We ran r²SCAN on a (10-12)-oriented surface of tantalum tungsten arsenide (TaWAs2) [P-6m2] and found that its γ_surf is 1.59 J/m^2.
When Ba4Y3AgAl4O15 [Cmc21] is calculated with r²SCAN, the density is 5.64 g/cm³, the ΔE vs. competing phases is 74 meV per atom and the cohesive energy (E_coh) is 6.15 eV/atom.
Experimentally, PrB4 (P4/mbm) has a density of 5.66 g/cm³ (X-ray lattice parameters). We ran r²SCAN on PrB4 [P4/mbm] and found that its density is 5.58 g/cm³, its ΔE vs. competing phases is -59 meV per atom and its total DOS at the Fermi energy is 0.08 per eV per atom.
When 1T-CrTe2 [P-3m1] is calculated with phonons alone in PBEsol, with the spins held in order, at 300 K (remark: relaxed again to a volume 9% smaller than its try's), the phonon-limited electrical resistivity at 300 K is 39.15 micro-ohm cm and the phonon-limited electron MFP at 300 K is 9.6 nm.
We ran r²SCAN on LiGeS2 [R-3m] and found that its enthalpy of formation is -0.69 eV/atom.
We ran r²SCAN on zirconium germanide (Zr5Ge3) [P63/mcm] and found that its λep⟨(ħω)²⟩ in r²SCAN, including any correction for spin–orbit coupling is 107 meV² and its Allen-Dynes logarithmic average frequency ωln (r2SCAN, any SOC correction included) is 18.0 meV.
We ran G0W0 from r2SCAN on lead niobium oxide (PbNb2O6) [P-3] and found that its G₀W₀ valence-band complexity factor is 1.0, its G₀W₀ quasiparticle hole mass in the direction of smallest mass is 0.66 mₑ, its G0W0 hole effective mass along the heaviest direction is 0.80 mₑ, its assured hole complexity factor (G0W0) is 1.0 and its assured hole density-of-states effective mass (G0W0) is 0.73 mₑ.
We ran r²SCAN on Zn4Si10O23F2 [P1] and found that its net magnetization is 0.00 μB per atom.
We ran r2SCAN+rVV10 on LiMg11HgAu5Al6O24 [P-1] and found that its density is 6.81 g/cm³, its ΔE vs. competing phases is 41 meV per atom and its cohesive energy (E_coh) is 5.28 eV/atom.
We ran r²SCAN on HfMnFe2Co4 [P4/mmm] and found that its net magnetization is 1.87 μB per atom.
When bismuth iron gallium oxide (Bi2FeGaO6) [Pc] is calculated with r2SCAN+U, the cell volume per atom is 12.3 Å³ per atom.
When ordered Ge0.25Si0.75 [R3m] is calculated with perturbation theory for phonon-assisted absorption (PBEsol, moved to HSE06's band edges), the coefficient of phonon-mediated optical absorption at photon energies slightly above the gap is 63.7 per cm and the 10 K absorption coefficient for phonon-assisted transitions at hν − Eg = 0.2 eV is 27.1 per cm.
We ran r²SCAN on Ba3Y2O6 [I4/mmm] and found that its theoretical VBM–CBM gap is 3.00 eV.
We ran r²SCAN on manganese beryllium tin arsenide (Mn2Be6SnAs6) [P-31m] and found that its cell volume per atom is 16.5 Å³ per atom.
When chalcopyrite ZnSnP2 (start: r²SCAN) is calculated with G0W0 from r2SCAN, the offset of the smallest direct gap above the band gap in G0W0 starting from r2SCAN is 0.00 eV.
When TiIrSbO6 [P42nm] is calculated with HSE06, the theoretical direct gap Eg^dir is 2.17 eV.